DFT (PBEsol) gives a (110) slab of tetragonal HfZrAuAg (P4mm) (4.9 Å film) a surface energy of 1.65 J m-2.
DFT (r2SCAN) predicts that a (110) slab of tetragonal Zr₂AuAg (P4/mmm) (6.5 Å film) has a surface energy of 1.41 J m-2.
HISS predicts that the (001) surface of Zn2ZrGe2 (Cmcm) (3.8 Å film) (remark: doubtful: it includes the strain energy of another functional's geometry) has a surface energy of 1.26 J m-2.
DFT (r2SCAN) predicts that a (110) slab of monoclinic CsAuTe₂Se (C2/c) (11.6 Å film) has a surface energy of 0.26 J m-2.
DFT (r2SCAN) gives a (111) slab of cubic Rb₂RuI₆ (Fm-3m) (12.7 Å film) a surface energy of 0.07 J m-2.
DFT (r2SCAN) gives a (100) slab of tetragonal LiCdPSe₄ (I-4) (6.2 Å film) a surface energy of 0.24 J m-2.
PET-OMat-S+D3(BJ) (machine-learned potential) gives a (010) slab of monoclinic InGaAlP₃ (Cc) (11.9 Å film) a surface energy of 1.02 J m-2.
hybrid DFT (HSE06) predicts that a (010) slab of orthorhombic Rh₂Si (Pnma) (7.8 Å film) (remark: doubtful: it includes the strain energy of another functional's geometry) has a surface energy of 2.21 J m-2.
DFT (PBEsol) predicts that a (100) slab of tetragonal Cu₄Zn₄Al (I4/mmm) (7.8 Å film) has a surface energy of 1.47 J m-2.
optB88-vdW gives a (10-10) slab of hexagonal Y₂Rh₃Si (P6₃/mmc) (4.7 Å film) (remark: doubtful: it includes the strain energy of another functional's geometry) a surface energy of 1.82 J m-2.
Measurements on Mo (phase not stated) find a mean surface energy of 1.96 J/m² (at the melting point). PET-MAD-S 1.6 (machine-learned potential) predicts that a (001) slab of A15 Mo (10.6 Å film) has a surface energy of 2.95 J m-2.
r2SCAN+SOC gives a (100) slab of monoclinic CaZnAs (C2/m) (9.8 Å film) (remark: doubtful: it includes the strain energy of another functional's geometry) a surface energy of 1.00 J m-2.
DFT (PBEsol) predicts that a (010) slab of orthorhombic Ag₄CuIn (Amm2) (5.9 Å film) has a surface energy of 0.93 J m-2.
DFT (r2SCAN) predicts that a (110) slab of cubic MnIrCoAl (F-43m) (8.3 Å film) has a surface energy of 2.29 J m-2.
r2SCAN+D3(BJ)-ATM+SOC gives a (110) slab of orthorhombic Hf₂TaMoSi₂ (Pmc2₁) (9.7 Å film) (remark: doubtful: it includes the strain energy of another functional's geometry) a surface energy of 3.22 J m-2.
r2SCAN+SOC gives the (10-11) surface of MgZr2 (C2/m) (5.5 Å film) (remark: doubtful: it includes the strain energy of another functional's geometry) a surface energy of 1.38 J m-2.
PET-OMat-S (machine-learned potential) gives a (0001) slab of rhombohedral Pt₃Au₂ (R-3m) (11.6 Å film) a surface energy of 1.36 J m-2.
HISS gives a (10-10) slab of rhombohedral Y₄Ag₂ZnAl (R-3m) (7.3 Å film) (remark: doubtful: it includes the strain energy of another functional's geometry) a surface energy of 1.30 J m-2.
PET-MAD-S 1.6 (machine-learned potential) gives the (100) surface of AgCu2Al4 (I4mm) (4.1 Å film) (remark: doubtful: the cell's symmetry or starting geometry may have kept it from a lower structure) a surface energy of 1.33 J m-2.
r2SCAN+D3(BJ) predicts that a (100) slab of tetragonal CdZn₃O₄ (I-42m) (11.7 Å film) (remark: doubtful: it includes the strain energy of another functional's geometry) has a surface energy of 2.24 J m-2.
OFR2 predicts that a (10-11) slab of rhombohedral MoPd₂ (R-3m) (11.9 Å film) (remark: doubtful: it includes the strain energy of another functional's geometry) has a surface energy of 1.91 J m-2.
DFT (PBEsol) predicts that a (110) slab of cubic SnTe₂ (Pa-3) (10.6 Å film) has a surface energy of 0.22 J m-2.
vdW-DF3-opt2 predicts that a (001) slab of monoclinic Ag₄Zn (C2/m) (9.0 Å film) (remark: doubtful: it includes the strain energy of another functional's geometry) has a surface energy of 1.24 J m-2.
r2SCAN+SOC predicts that the (101) surface of NbW5Mo4 (P4/mmm) (12.4 Å film) has a surface energy of 3.79 J m-2.
vdW-DF3-opt2 gives a (10-10) slab of hexagonal Y₃Ni₂CuAl₃ (P-62m) (6.0 Å film) (remark: doubtful: it includes the strain energy of another functional's geometry) a surface energy of 1.65 J m-2.
DFT (r2SCAN) gives a (100) slab of orthorhombic K₂S₃ (Cmc2₁) (10.8 Å film) a surface energy of 0.30 J m-2.
BLYP gives the (001) surface of WCr (Imma) (17.0 Å film) (remark: doubtful: it includes the strain energy of another functional's geometry) a surface energy of 2.46 J m-2.
DFT (r2SCAN) gives a (001) slab of orthorhombic CoPSe (Pbca) (16.6 Å film) a surface energy of 0.69 J m-2.
DFT (LDA) gives a (100) slab of tetragonal Nb₂Mo (I4/mmm) (8.0 Å film) (remark: doubtful: it includes the strain energy of another functional's geometry) a surface energy of 3.15 J m-2.
MS1 predicts that a (100) slab of monoclinic CrP₂ (C2/m) (17.6 Å film) (remark: doubtful: it includes the strain energy of another functional's geometry) has a surface energy of 1.53 J m-2.
DFT (r2SCAN) gives a (001) slab of orthorhombic SrPd₅Bi₂ (Immm) (5.7 Å film) a surface energy of 0.99 J m-2.
DFT (r2SCAN) gives a (11-20) slab of hexagonal Co₃Ni₂Ag (P-6m2) (6.4 Å film) a surface energy of 1.84 J m-2.